Calculated properties

## tantalum tungsten molybdenum selenide (Ta2WMoSe8) (P-6m2, No. 187), chlorine replacing selenium (site 2 of 4), site fraction 1/32
r2SCAN results
density of states within about 0.4 eV of the Fermi level: 0.375 states/eV per atom

## Zn2SnSiAs4 (I-42m, No. 121), (100) slab, 11.4 Å thick film
HISS results
calculated smallest direct gap: 1.252 eV

## Mg5ZnIn2 intermetallic (C2/m, No. 12), neutral zinc-on-magnesium antisite (next to 8 Mg and 4 Zn), pure-element reservoirs, 32-atom supercell
PET-OMAD-S (machine-learned potential) results
defect formation energy: -0.09 eV

## scandium indium gallium nitride (Sc3In3Ga2N8) (P2/m, No. 10), neutral vacancy on the scandium sublattice (site 2 of 2), pure-element reservoirs, 32-atom supercell
SevenNet-l3i5 (machine-learned potential) results
defect formation energy: 5.41 eV

## Sc3In2AlN6 (Pmm2), neutral In vacancy (site 1 of 2), 48-atom cell
r2SCAN results
mean outward shift of the defect site's first shell of neighbours: 0.098 Å
largest shift of a host atom: 0.126 Å

## Sr2PdAg intermetallic (P4/mmm, No. 123)
PET-OMAD-S (machine-learned potential) results
elastic constant C44: 19.32 GPa
Poisson's ratio (Hill average): 0.288
longitudinal speed of sound in a polycrystal: 3.244 km/s
transverse speed of sound in a polycrystal: 1.770 km/s
elastic Debye temperature: 197.6 K

## Ni2AgIn2 intermetallic (P3m1, No. 156)
vdW-DF3-opt1 results
density of states within about 0.2 eV of the Fermi level: 0.565 states/eV per atom

## KLiZnTe2 (C2/m), (100) surface, 18.0 Å film
SCAN+rVV10 results
remark: doubtful: it includes the strain energy of another functional's geometry
surface energy: 0.41 J/m2

## HgZn4S2Te3 (Cm, No. 8)
HISS+SOC results
calculated smallest direct gap: 1.512 eV

## Zr5RuCo4 (P4/mmm), (101) surface, 9.3 Å film
r2SCAN results
net moment: 0.42 μB/atom

## Bi2Sb2Se3Te3, two-dimensional crystal
LAK results
calculated widest gap near the Fermi level: 0.765 eV
calculated gap between filled and empty levels: 0.765 eV

## Ag3Cu7 intermetallic (P4mm, No. 99)
MACE-MPA-0 (machine-learned potential) results
bulk modulus: 110 GPa

## Nb2CN (P63/mmc), (11-20) surface, 7.8 Å film
HSE06 results
calculated band gap: 0.00 eV

## Sb4STe5 (C2/m)
PET-MAD-S 1.6+D3(BJ) (machine-learned potential) results
bulk modulus: 31 GPa

## zirconium titanium oxide (Zr6Ti12O) (R-3m, No. 166)
r2SCAN results
lattice constant a: 9.167 Å
lattice constant c: 14.49 Å
density: 5.373 g/cm³
mean distance to the nearest neighbour: 2.607 Å
shortest distance between two atoms: 2.090 Å

## tantalum niobium vanadium oxide (TaNbV2O6) (R3, No. 146)
optPBE-vdW results
density of states within about 0.4 eV of the Fermi level: 0.422 states/eV per atom
spin polarisation near the Fermi level: 6.40 %
largest spin moment on one atom: 1.976 μB